First-principles data

Tricarbonyl(trimethylenemethane)ruthenium adsorbed on a full inhibitor layer of 2,2,6,6-tetramethyl-3,5-heptanedione (enol) (bound by Hthd → C11H19O2* + ½ H2; 1.7 per nm²) on bare TiN(100) (1.78 nm² cell) was studied in transition-state theory on optB88-vdW//r²SCAN+rVV10 (remark: not checked against measurements; with estimated vibrations), where its base-10 logarithm of the rate constant for desorption of the intact molecule in s⁻¹ at 150 °C equals 11.2 and its base-10 logarithm of the rate constant for desorption of the intact molecule in s⁻¹ at 250 °C equals 12.5.

Tricarbonyl(trimethylenemethane)ruthenium adsorbed on a full inhibitor layer of octylphosphonic acid (bound by OctPO3H2 → PC8H18O3* + ½ H2; 5.4 per nm²), less one molecule per cell, on clean copper (111) surface (supercell area of 1.48 nm²) was studied in transition-state theory on optB88-vdW//r²SCAN+rVV10 (remark: not checked against measurements; the reference layer relaxed to a lower form; with estimated vibrations), where its base-10 logarithm of the rate constant for desorption of the intact molecule in s⁻¹ at 150 °C equals 12.7.

An inhibitor layer of pyridine (bound by pyridine → pyridine*) on amorphous RuO2 film on Ru(0001) bearing 3.8 OH/nm² (model of the native oxide on Ru) (inhibitor coverage 0.6 nm⁻² (molecules), 1.57 nm² cell) was studied in transition-state theory on rev-vdW-DF2//r²SCAN+rVV10 (remark: r2SCAN+rVV10 missed its lab check on layers' densities and losses; its electronic state is in doubt; one patch of a glass that a learned potential made), where its base-10 logarithm of the rate constant for desorption of the intact molecule in s⁻¹ at 150 °C equals 1.2, its base-10 logarithm of the rate constant for desorption of the intact molecule in s⁻¹ at 250 °C equals 4.3, its base-10 logarithm of the rate constant for desorption of the intact molecule in s⁻¹ at 350 °C equals 6.4 and its base-10 logarithm of the rate constant for desorption of the intact molecule in s⁻¹ at 450 °C equals 7.9.

(cyclopentadienyl)tris(dimethylamido)hafnium adsorbed on alpha-cristobalite SiO2(101) with a surface Cl concentration of 4.9 atoms nm⁻² (supercell area of 1.63 nm²) was studied in transition-state theory on optB88-vdW//r²SCAN+rVV10 (remark: not checked against measurements), where its base-10 logarithm of the rate constant for desorption of the intact molecule in s⁻¹ at 150 °C equals 9.6, its base-10 logarithm of the rate constant for desorption of the intact molecule in s⁻¹ at 250 °C equals 11.2, its base-10 logarithm of the rate constant for desorption of the intact molecule in s⁻¹ at 350 °C equals 12.3 and its base-10 logarithm of the rate constant for desorption of the intact molecule in s⁻¹ at 450 °C equals 13.1.

Within transition-state theory on optB88-vdW//r²SCAN+rVV10, H2 adsorbed on a full inhibitor layer of ethanol (bound by EtOH + OH* → C2H5O* + H2O; 4.5 per nm²) on hydroxylated monoclinic ZrO2(-111) facet bearing 4.5 bridging OH groups per square nanometer (supercell area of 1.33 nm²) (remark: r2SCAN+rVV10 missed its lab check on layers' densities and losses) is found to have a base-10 logarithm of the rate constant for desorption of the intact molecule in s⁻¹ at 450 °C of 13.2.

H2 adsorbed on amorphous MoO3 with 4.1 OH/nm² (native-oxide model for Mo) after O-H* + MoF6 → O-MoF5* + HF (supercell area of 1.46 nm²) was studied in transition-state theory on rev-vdW-DF2//r²SCAN+rVV10 (remark: not checked against measurements; one patch of a glass that a learned potential made; the precursor's own reaction is doubtful), where its base-10 logarithm of the rate constant for desorption of the intact molecule in s⁻¹ at 150 °C equals 12.6, its base-10 logarithm of the rate constant for desorption of the intact molecule in s⁻¹ at 250 °C equals 12.6, its base-10 logarithm of the rate constant for desorption of the intact molecule in s⁻¹ at 350 °C equals 12.6 and its base-10 logarithm of the rate constant for desorption of the intact molecule in s⁻¹ at 450 °C equals 12.5.

Within transition-state theory on rev-vdW-DF2//r²SCAN+rVV10, tetrakis(tert-butoxo)hafnium adsorbed on 4H-SiC(0001), with one OH on each top Si atom (1.80 nm² cell) (remark: not checked against measurements; on the hexagonally stacked one of this polytype's two terraces) is found to have a base-10 logarithm of the rate constant for desorption of the intact molecule in s⁻¹ at 150 °C of 12.1.

Tetrakis(dimethylamido)hafnium adsorbed on a full inhibitor layer of bis(dimethylamino)dimethylsilane (bound by SiMe2(NMe2)2 → SiC4H12N* + C2H6N*; 1.3 per nm²) on bare cubic TaN(100), distorted (1.54 nm² cell) was studied in transition-state theory on rev-vdW-DF2//r²SCAN+rVV10 (remark: not checked against measurements; its electronic state is in doubt; the ideal slab's distortion is peculiar to this cell; with estimated vibrations), where its base-10 logarithm of the rate constant for desorption of the intact molecule in s⁻¹ at 150 °C equals 11.7.

Within transition-state theory on HSE06-D3(BJ)//r²SCAN+rVV10, trichloro(cyclopentadienyl)hafnium adsorbed on a full inhibitor layer of acetylacetone (enol) (bound by Hacac + OH* → C5H7O2* + H2O; 3.3 per nm²) on a-HfO2 slab with 6.7 surface OH per nm² (supercell area of 1.19 nm²) (remark: not checked against measurements; one patch of a glass that a learned potential made; with estimated vibrations) is found to have a base-10 logarithm of the rate constant for desorption of the intact molecule in s⁻¹ at 150 °C of 10.6, a base-10 logarithm of the rate constant for desorption of the intact molecule in s⁻¹ at 250 °C of 12.0 and a base-10 logarithm of the rate constant for desorption of the intact molecule in s⁻¹ at 350 °C of 12.9.

H2O adsorbed on a full inhibitor layer of acetylacetone (enol) (bound by Hacac → C5H7O2* + H*; 2.6 per nm²) on bare C54-TiSi2(001) (1.57 nm² cell) was studied in transition-state theory on rev-vdW-DF2//r²SCAN+rVV10 (remark: r2SCAN+rVV10 missed its lab check on layers' densities and losses; includes a rearrangement of the surface; the slab has a lower form), where its base-10 logarithm of the rate constant for desorption of the intact molecule in s⁻¹ at 150 °C equals 12.2.

H2 adsorbed on amorphous Si3N4 with 4.3 NH2 and 4.3 NH per nm², carrying the product of N-H* + MoO2(acac)2 → N-MoO2(acac)* + Hacac (2.33 nm² cell) was studied in transition-state theory on ωB97M-V//r²SCAN+rVV10 (remark: not checked against measurements; one patch of a glass that a learned potential made; the precursor's own reaction is doubtful; the reference surface relaxed to a lower form; the slab has a lower form), where its base-10 logarithm of the rate constant for desorption of the intact molecule in s⁻¹ at 150 °C equals 12.6, its base-10 logarithm of the rate constant for desorption of the intact molecule in s⁻¹ at 250 °C equals 12.6, its base-10 logarithm of the rate constant for desorption of the intact molecule in s⁻¹ at 350 °C equals 12.5 and its base-10 logarithm of the rate constant for desorption of the intact molecule in s⁻¹ at 450 °C equals 12.5.

Dicarbonyl(cyclopentadienyl)cobalt adsorbed on a full inhibitor layer of acetylacetone (enol) (bound by Hacac → C5H7O2* + ½ H2; 2.7 per nm²) on clean cobalt (0001) surface (supercell area of 1.47 nm²) was studied in transition-state theory on rev-vdW-DF2//r²SCAN+rVV10 (remark: not checked against measurements; with estimated vibrations), where its base-10 logarithm of the rate constant for desorption of the intact molecule in s⁻¹ at 150 °C equals 12.9.

Within transition-state theory on optB88-vdW//r²SCAN+rVV10, bis(dimethylamino)dimethylsilane adsorbed on wz-CoO(0001) with 5.7 bridging OH nm⁻², as a model of the native oxide on cobalt (supercell area of 1.40 nm²) (remark: not checked against measurements; includes a rearrangement of the surface; this method nearly closes the oxide's gap) is found to have a base-10 logarithm of the rate constant for desorption of the intact molecule in s⁻¹ at 150 °C of 11.7.

Tricarbonyl(trimethylenemethane)ruthenium adsorbed on (NH2 + H)/Si(100)-(2×1) (1 NH2 and 1 H per dimer, all NH2 on the same side of the row) (supercell area of 1.18 nm²) was studied in transition-state theory on r²SCAN+rVV10 (remark: not checked against measurements), where its base-10 logarithm of the rate constant for desorption of the intact molecule in s⁻¹ at 150 °C equals 12.4.

TaCl5 adsorbed on a full inhibitor layer of butanethiol (bound by BuSH → C4H9S* + ½ H2; 5.7 per nm²) on clean ruthenium (0001) surface (supercell area of 1.57 nm²) was studied in transition-state theory on rev-vdW-DF2//r²SCAN+rVV10 (remark: not checked against measurements; with estimated vibrations), where its base-10 logarithm of the rate constant for desorption of the intact molecule in s⁻¹ at 250 °C equals 12.4.

H2 adsorbed on Cu2O(100) with 5.6 bridging OH per nm² (a model of copper's native oxide), carrying the product of CoCp(CO)2 → C7H4CoO2* + H* (by C-H scission) (supercell area of 1.43 nm²) was studied in transition-state theory on HSE06-D3(BJ)//r²SCAN+rVV10 (remark: not checked against measurements; the precursor's own reaction is doubtful), where its base-10 logarithm of the rate constant for desorption of the intact molecule in s⁻¹ at 150 °C equals 12.7, its base-10 logarithm of the rate constant for desorption of the intact molecule in s⁻¹ at 250 °C equals 12.8, its base-10 logarithm of the rate constant for desorption of the intact molecule in s⁻¹ at 350 °C equals 12.9 and its base-10 logarithm of the rate constant for desorption of the intact molecule in s⁻¹ at 450 °C equals 12.9.